Calculated properties

| formula | symmetry | system | method | remark | result |
|---|---|---|---|---|---|
| Ca2HgO3 | P-3m1, No. 164 | - | v2-sregTM | doubtful | hole effective mass mh* harmonically averaged over directions 0.792 mₑ |
| Cu6F8Sr | R-3, No. 148 | - | r2SCAN | doubtful | hole effective mass mh* harmonically averaged over directions 5.452 mₑ |
| O4TiZr | Pmmm, No. 47 | - | LDA | - | hole effective mass mh* harmonically averaged over directions 2.200 mₑ |
| MoO18Pb6W3 | R3, No. 146 | - | r2SCAN | - | hole effective mass mh* harmonically averaged over directions 1.240 mₑ |
| wolframite-type InO4Ta | - | +0.5% isotropic strain within the (001) plane | PBEsol | - | hole effective mass mh* harmonically averaged over directions 1.984 mₑ; energy relative to the unstrained structure 0.442 meV atom⁻¹; direction-averaged in-plane stress σip (positive for tension) 1.414 GPa |
| RbCaH3 | Pm-3m | +2.4% biaxial strain in the (001) plane, other dimensions held | AK13 | doubtful | hole effective mass mh* harmonically averaged over directions 2.645 mₑ |
| Mo3SSe5 | Cm, No. 8 | -1.5% isotropic strain within the (001) plane | GFN1-xTB (tight binding) | - | hole effective mass mh* harmonically averaged over directions 1.582 mₑ |
| MgO6Sc2Zr | R3, No. 146 | - | r2SCAN | doubtful | hole effective mass mh* harmonically averaged over directions 2.919 mₑ |
| C6H6N2O5 | P21/c | at 4 GPa | rVV10 | doubtful | hole effective mass mh* harmonically averaged over directions 7.679 mₑ |
| AlInN3Sc | P3m1, No. 156 | - | LAK | - | hole effective mass mh* harmonically averaged over directions 0.627 mₑ |
| Al8As5PSb2 | R3m, No. 160 | - | WC | - | hole effective mass mh* harmonically averaged over directions 0.277 mₑ |
| AlFN | C2/m, No. 12 | using the InNF cell parameters | r2SCAN+rVV10 | - | hole effective mass mh* harmonically averaged over directions 0.760 mₑ |
| MgCN2 | R-3m | -3% uniaxial strain along [0001] | vdW-DF-cx | - | hole effective mass mh* harmonically averaged over directions 1.202 mₑ; energy relative to the unstrained structure 10.60 meV atom⁻¹; axial stress under uniaxial loading (tensile positive) -9.926 GPa |
| MgO | Pm-3m | at 16 GPa | PBEsol | - | hole effective mass mh* harmonically averaged over directions 1.079 mₑ |
| LaLuO3 | R-3c, No. 167 | - | WC | - | hole effective mass mh* harmonically averaged over directions 0.902 mₑ |
| C5H11NO2 | P21/c, No. 14 | under 6 GPa pressure | MGGAC | doubtful | hole effective mass mh* harmonically averaged over directions 3.201 mₑ |
| ClH3Si | Cmc21, No. 36 | under 1 GPa pressure | rev-vdW-DF2 | doubtful | hole effective mass mh* harmonically averaged over directions 1.308 mₑ |
| Mo2S2SeTe | - | two-dimensional crystal | MGGAC | doubtful | hole effective mass mh* harmonically averaged over directions 0.665 mₑ |
| C7H11NO4 | P21 | at 4 GPa | LDA | - | hole effective mass mh* harmonically averaged over directions 2.111 mₑ |
| H6PdRb2 | Fm-3m, No. 225 | -1% isotropic strain within the (001) plane | LDA+SOC | doubtful | hole effective mass mh* harmonically averaged over directions 1.854 mₑ |
| LiRhSnTi | F-43m, No. 216 | using the LiZrRhSn cell parameters | MGGAC | - | hole effective mass mh* harmonically averaged over directions 0.926 mₑ |
| AsCaNa | F-43m, No. 216 | using the NaCaP cell parameters | HSE06 | doubtful | hole effective mass mh* harmonically averaged over directions 2.412 mₑ |
| BeCd3S4 | I-42m | - | r2SCAN | - | hole effective mass mh* harmonically averaged over directions 0.430 mₑ |
| Al3Ga2P8Sc3 | Cmm2, No. 35 | - | PBEsol | doubtful | hole effective mass mh* harmonically averaged over directions 1.192 mₑ |